With r2SCAN meta-GGA, we obtain for Sr2CaPt4Ge3 in P-4m2, no. 115 a product of resistivity and electron mean free path along the least favourable axis of 26.0 ×10⁻¹⁶ Ω m².